{"formula": "L12 Pt3Ni", "case": "+2.25% shear strain between [110] and [001]", "xc": "r2SCAN+rVV10", "remark": "doubtful: the run may have ended in a false, metastable or unconverged electronic or spin state", "density of states N(E) averaged over approximately E_F ± 0.2 eV [states/eV per atom]": 1.337, "average v_F [10⁵ m/s]": 3.185, "DOS spin polarization near E_F [%]": -47.03, "maximum site-projected spin moment [μ_B]": 0.998, "shearing stress [GPa]": 2.725}
{"formula": "ZrTaSnSe6", "sg": "P3m1", "xc": "vdW-DF-cx", "density of states N(E) averaged over approximately E_F ± 0.2 eV [states/eV per atom]": 0.304}
{"formula": "Ta3Zr3CN2", "sg": "P3m1", "xc": "r2SCAN-L", "density of states N(E) averaged over approximately E_F ± 0.2 eV [states/eV per atom]": 0.531}
{"formula": "MgTiRuIr", "sg": "F-43m", "xc": "LDA", "density of states N(E) averaged over approximately E_F ± 0.2 eV [states/eV per atom]": 0.694, "average v_F [10⁵ m/s]": 4.447, "G_Hill [GPa]": 93.15, "Young's modulus E in the Hill approximation [GPa]": 244.2, "C11 [GPa]": 333.0, "C12 [GPa]": 156.2}
{"formula": "Mg4LaZn", "sg": "P4/mmm", "xc": "WC", "remark": "doubtful", "density of states N(E) averaged over approximately E_F ± 0.2 eV [states/eV per atom]": 0.514}
{"formula": "IrPd", "sg": "P-6m2", "xc": "LDA", "density of states N(E) averaged over approximately E_F ± 0.2 eV [states/eV per atom]": 1.626, "average v_F [10⁵ m/s]": 3.080}
{"formula": "ZnSc2O", "sg": "R3m", "xc": "LDA", "density of states N(E) averaged over approximately E_F ± 0.2 eV [states/eV per atom]": 0.757, "average v_F [10⁵ m/s]": 2.305}
{"formula": "MgTiAu2Si2", "sg": "P-6m2", "xc": "LDA", "density of states N(E) averaged over approximately E_F ± 0.2 eV [states/eV per atom]": 0.469, "maximum site-projected spin moment [μ_B]": 0.000}
{"formula": "Sr2Zn2In2GaPb3", "sg": "C2", "xc": "rev-vdW-DF2", "density of states N(E) averaged over approximately E_F ± 0.2 eV [states/eV per atom]": 0.356}
{"formula": "HfTiMo2Si4", "sg": "Pm", "xc": "TM", "density of states N(E) averaged over approximately E_F ± 0.2 eV [states/eV per atom]": 0.457}
{"formula": "HfTa2Ru3", "sg": "P4/mmm", "xc": "MS1", "density of states N(E) averaged over approximately E_F ± 0.2 eV [states/eV per atom]": 1.073}
{"formula": "ZnRuGa", "sg": "Cmcm", "xc": "LDA", "density of states N(E) averaged over approximately E_F ± 0.2 eV [states/eV per atom]": 0.465}
{"formula": "Ta5ZrC3", "sg": "P3m1", "xc": "r²SCAN", "density of states N(E) averaged over approximately E_F ± 0.2 eV [states/eV per atom]": 0.397}
{"formula": "WRh2Al", "sg": "I4/mmm", "case": "on the lattice of TaRh2Al", "xc": "optPBE-vdW", "density of states N(E) averaged over approximately E_F ± 0.2 eV [states/eV per atom]": 0.956, "average v_F [10⁵ m/s]": 2.806, "ħω_p (directional average) [eV]": 4.453, "ω_p (basal plane) [eV]": 4.615, "c-axis Drude plasma frequency [eV]": 4.109, "mean ρ_0 × λ over crystal directions [10⁻¹⁶ Ω m²]": 8.440}
{"formula": "Mg3RhCu2", "sg": "P-3m1", "xc": "HSE06", "density of states N(E) averaged over approximately E_F ± 0.2 eV [states/eV per atom]": 0.332}
{"formula": "PtSe", "sg": "R3m", "case": "+3% biaxial strain in the (0001) plane, other dimensions held", "xc": "r2SCAN+SOC", "density of states N(E) averaged over approximately E_F ± 0.2 eV [states/eV per atom]": 0.484, "E_strain [meV atom⁻¹]": 27.60, "average of the two in-plane principal stresses (tension taken as positive) [GPa]": 6.964}